Calculated properties

crystal & case & functional & remark & result \\
\hline
fully strained Al$_{0.25}$Ga$_{0.75}$N on (0001) GaN & Ga atom (bonded to 3 N at 1.97 to 2.08 Å and 1 Ga at 2.67 Å; 1.8 Å from the defect's centre; 3.5 Å into the GaN from the interface at the Ga face (0001) of GaN) at an N vacancy (charge -1; 4.2 Å into the GaN from the interface at the Ga face (0001) of GaN) in a stack & PBEsol ΔSCF on HSE06 geometries & atoms' shifts narrowly missed their lab check; one small model of the interface; the alloy is an ordered stand-in & Ga 2p CLS vs. the mean BE in the defect-free GaN interior -0.77 eV; Ga 2p core-level shift in the initial-state approximation, relative to the average for atoms inside the GaN in the absence of the defect -0.27 eV; Ga 2p CLS, final-state term (zero at the mean line inside defect-free GaN) -0.50 eV \\
amorphous InGaO_x (In/Ga = 1/2) & random atom, without defects & HSE06 ΔSCF on r²SCAN geometries & not checked against measurements; a learned potential made the glass & ΔE$_{B}$(Ga 2p) relative to the Ga average in the defect-free film (mean of 16 sites) -0.12 eV; lowest of 16 site-resolved gallium 2p binding-energy shifts, with the gallium mean in the defect-free film taken as zero -0.54 eV; Ga 2p core-level binding energy shift relative to the Ga average in the defect-free film (maximum over 16 sites) 0.33 eV; 1σ spread of the Ga 2p core-level binding-energy shift over 16 sites 0.25 eV; mean shift in Ga 2p core-electron binding energy (ΔCEBE) across the 7 sites whose first coordination shell is 4 O, measured from the Ga average in the defect-free film -0.16 eV; mean shift in Ga 2p core-electron binding energy (ΔCEBE) across the 8 sites whose first coordination shell is 5 O, measured from the Ga average in the defect-free film -0.09 eV \\